gas-phase reaction between MoO2Cl2 and HBr yielding the addition product MoO(OH)BrCl2 by CCSD(T)//ωB97X-D3(BJ) (remark: not checked against measurements; its basis overbinds saddles with such heavy atoms, so the barrier is probably too low) → ΔH‡ (298 K, singlet path, vs. separated reactants) 62.4 kJ/mol
isolated Ti adatom on W(110) under 3% biaxial compressive strain by GGA-PBEsol (remark: not checked against measurements) → ΔE_hop, easy direction 0.454 eV
gaseous RuH(cymene)F, cymene: p-cymene by ωB97X-D3(BJ) → net dipole moment 5.84 D
amorphous In-Ga-O with In:Ga = 2:1, O atom (bonded to 4 In; 2.62 Å from the defect) at interstitial H (charge -1; as a hydroxyl; nearest metals In at 2.5 Å, In at 2.7 Å, In at 2.7 Å, In at 2.7 Å and In at 2.8 Å) by r²SCAN (remark: such values missed their lab check; a learned potential made the glass; metals trap two of the electrons, and in HSE06 such forms are almost never as stable as charge +1; includes a lasting rearrangement of the glass) → C_Q(¹⁷O) 1.75 MHz, EFG tensor asymmetry 0.73
one Ga atom replacing one Sc atom 2.6 Å under the Sc-terminated (010) face of ScSi, axes c < a < b by BEEF-vdW on rescaled rev-vdW-DF2 geometries (remark: the same calculation in rev-vdW-DF2 missed its lab check on pure metals; run without spin, though it may be magnetic) → energy change on replacing one scandium atom with gallium drawn from gaseous GaH3 less 3/2 H2, the removed atom going to solid scandium 1.42 eV
Al7BN8 (Cm, monoclinic), cadmium dopant on a boron site (Cd_B), an ordered alloy by DD-RSH-CAM → nearest-neighbour distance dNN of Cd (neighbour: N), charge -3 2.19 Å, distance of the Cd atom from the lattice site, charge -3 0.06 Å
O vacancy near the SiO2/Si0.75Ge0.25(001) interface, Si0.75Ge0.25 coherently strained to Si, 4.2 Å into the amorphous SiO2 from interface 1, at a site bonded to 2 Si, Fermi level at the VBM of Si0.75Ge0.25, against O2 molecules by HSE (remark: one site in one model; not checked against measurements) → E^f (q = 0) 5.37 eV
Ge(100)-(2×1) passivated with one H per dimer atom, in which 1.6 H/nm² have been swapped for Cl, reaction H(surface) + HCl(g) → Cl(surface) + H2(g), 1.28 nm² cell by rev-vdW-DF2//r2SCAN+rVV10 (remark: r2SCAN+rVV10 missed its lab check on metals) → mean ΔE_rxn from zero up to this coverage -0.74 eV, average reaction energy from 0.8 per nm² to this coverage -0.77 eV
β-Si3N4(0001) with 6.0 OH and 6.0 NH per nm², reaction O-H* + AlMe3 → O-AlMe2* + CH4 (first ligand exchange), 1.50 nm² cell by HSE06-D3(BJ)//r2SCAN+rVV10 with a ωB97M-V cluster correction (remark: r2SCAN+rVV10 missed its lab check on barriers) → reaction barrier with respect to the adsorbed initial state 0.76 eV, ΔETS (vs. separated reactants) -0.44 eV, backward activation energy from the adsorbed product complex 1.88 eV
reaction Cu(Me-amd)* → Cu* + Me-amd* on Al-terminated θ-CuAl2(001) precovered with 21.9 Cu per nm², 1.46 nm² cell, Me-amd: N,N'-dimethylacetamidinate by r2SCAN+rVV10//rev-vdW-DF2 (remark: the same calculation in rev-vdW-DF2 missed its lab check on clean surfaces' barriers; the surface itself rearranges; the layer rearranges into a lower form than its reference; an adsorbed state may be short-lived; the layer has a lower arrangement that the search missed; the barrier may be too high, as the path starts above the reactants' lowest state; counts from the reactant's rearranged layer; the top may be too high, as its layer is in a higher form than the reactant's; the layer is metastable) → activation energy from the adsorbed reactant 0.66 eV
reaction Mo(acac)3* + O* → Mo(acac)2* + CH3C(O)2CHC(CH3)O* on Mo(110) precovered with 6.8 O per nm², 1.75 nm² cell, acac: acetylacetonate by harmonic transition-state theory on rev-vdW-DF2 (remark: this method missed its lab check on clean surfaces' barriers; a lower path, on which other bonds change too, may exist; may be too fast, as any rise to the separated fragments isn't counted) → base-10 logarithm of the per-site forward rate constant in s⁻¹ at 200 °C and unit coverages -6.8, base-10 logarithm of the per-site forward rate constant in s⁻¹ at 300 °C and unit coverages -3.3, base-10 logarithm of the per-site forward rate constant in s⁻¹ at 400 °C and unit coverages -0.9
monoclinic HfO2 (P21/c, monoclinic), defect pair of a tungsten dopant on a hafnium site and a barium dopant on a hafnium site (W_Hf–Ba_Hf), charge -2, spin 1, about C1 symmetry, nucleus: W with 7 O at 1.94 to 2.27 Å, part of the defect and with the most spin by r2SCAN on HSE06 geometries (remark: transition-metal guests' couplings missed their lab check; the orbital term is left out, and may be large; the isotropic part lacks core polarization; in a test radical the isotropic part was over 25% off the all-electron value) → anisotropic ¹⁸³W hyperfine coupling constant b (A∥ = a + 2b) -7.81 MHz
[MoO3(C6H5O)(OH)]²⁻(aq), distorted trigonal bipyramidal, singlet, ligand bound by 1 phenolic O; ligand, in any protonation state: phenolate by ωB97M-V/SMD//B3LYP-D4 with no outer waters → Wiberg bond index between Mo and the ligand's phenolic O 0.28, minimum Mo=O Wiberg bond order 1.43, largest Mo=O Wiberg bond index 1.47, molybdenum–hydroxo Wiberg bond order (WBO) 0.60
HCHO adsorbed on Rh(100) by rev-vdW-DF2 → ΔZPE of adsorption 0.02 eV, adsorbate net charge from Bader charge analysis -0.52 e, work-function difference between the surface with and without the adsorbate, one adsorbate per 1.16 nm² -0.20 eV, maximum harmonic vibrational wavenumber of the adsorbate 2869 cm^-1
MoO2Br2* dissociation into MoOBr2* and O* on Si-terminated Mo3Si(110) with 5.9 preadsorbed I atoms per nm², 1.35 nm² cell by harmonic transition-state theory on RPBE//rev-vdW-DF2 (remark: the layer rearranges into a higher form than its reference, and a lower one may exist; may be too fast, as any rise to the separated fragments isn't counted; the reactant is unbound in this method, so this means little) → log10 kf(200 °C) in s⁻¹ 8.7, log10 kf(300 °C) in s⁻¹ 9.4, log10 kf(400 °C) in s⁻¹ 10.0
the reaction cyclo[CH2CH2CH2CH2CH2CH]* → cyclo[CH2CH2CH2CH2CHCH]* + H* on Si/Ti-terminated Ti5Si3(0001) by rev-vdW-DF2 (remark: the program warned about an electronic state) → stretched C-H bond length in the TS geometry (bond breaking) 1.81 Å, ν_imag of the transition state (magnitude, slab frozen) 477 cm^-1, net QTAIM charge on the adsorbate in the transition state -1.06 e, change in forward activation energy on including zero-point energy -0.19 eV
the gas-phase abstraction Cu(acac)2 + O → Cu(CH3C(O)CHC(CH2)O)(acac) + OH, acac: acetylacetonate by transition-state theory with Eckart tunneling on ωB97M-V//ωB97X-D3(BJ) (remark: not checked against measurements) → base-10 logarithm of the bimolecular rate constant in cm³/(molecule·s) at 100 °C for the quartet pathway in the high-pressure limit -14.2, base-10 logarithm of the bimolecular rate constant in cm³/(molecule·s) at 200 °C for the quartet pathway in the high-pressure limit -13.7, base-10 logarithm of the bimolecular rate constant in cm³/(molecule·s) at 300 °C for the quartet pathway in the high-pressure limit -13.4, base-10 logarithm of the bimolecular rate constant in cm³/(molecule·s) at 400 °C for the quartet pathway in the high-pressure limit -13.1
Ca-substituted Pbca Hf0.75Zr0.25O2 (antipolar orthorhombic), Ca/(all cations) = 6.25%, compensating O vacancy site fraction = 3.12%, stress-free, one quasi-random Hf23Zr7Ca2O62 cell by HSE06 on r2SCAN+rVV10 geometries (remark: not checked against measurements) → relative energy with respect to the ferroelectric Pca2_1 phase -15.6 meV per formula unit
Ge_3≡Ge• + Cl near the GeO2/Ge(001) interface, 1.4 Å into the Ge from interface 2 by HISS (remark: one site in one model; the site was built around H, so may be tight; a lower structure may be missing; not checked against measurements) → defect passivation energy with chemical potentials set by Cl2 molecules (Fermi energy at Ge midgap, negative if exothermic) -0.95 eV, ΔE_rxn for passivation (HCl in, 1/2 H2 out, EF at Ge midgap, neg. = exothermic) 0.07 eV
H-containing amorphous SiOCN (11 at.% H, simulated as Si40O40N18C10H14), reaction Si-C + CH3OH → Si-OCH3 + H-C of one molecule with one Si-C bond, at one 1.88 Å bond picked as typical, with the attacked Si bonded to 2 O, 1 N and 1 C, and the leaving C to 2 H and 2 Si at angles of 106°, 106° and 129° to the bond by r2SCAN+rVV10 (remark: not checked against measurements; the glass is a bond-switching model) → ΔE(free molecule + empty glass → pre-reaction complex) -0.03 eV
isolated iron adatom on an unsupported 2H-MoSe2 monolayer by r2SCAN+rVV10+SOC (remark: the same atoms are lower as another defect; such values missed their lab check) → (0/-) charge transition level above the VBM 1.74 eV, (0/-) charge transition level below the CBM -0.28 eV, vacuum-referenced (0/-1) charge transition level -3.74 eV
Co atom dissolved interstitially in amorphous TiSi2O6, Fermi level at mid-gap by PBEsol on r2SCAN geometries (remark: not checked against measurements; a learned potential made the glass) → stable charge state q 2 e
interstitial O in amorphous In-Ga oxide (In:Ga = 1:2), mean over sites by HSE06 (relaxed in HSE06) (remark: a learned potential made the glass; not checked against measurements; it may sooner change its charge at some sites; a lower hop is often missed) → lowest single-hop barrier (charge -2, the spare oxide ion moves on) 1.07 eV
initially unpassivated niobium (110) surface with sulfur adsorbed to an areal density of 3.3 atoms/nm², 0.92 nm² cell by r2SCAN+rVV10 (remark: from a provisional projection) → mean ICOHP in the starting surface of the niobium–niobium back bonds that remain intact, surface Nb subsequently bonded to 1 added S -2.13 eV, post-modification mean ICOHP of surviving Nb-Nb back bonds at surface Nb bonded to 1 added S -1.99 eV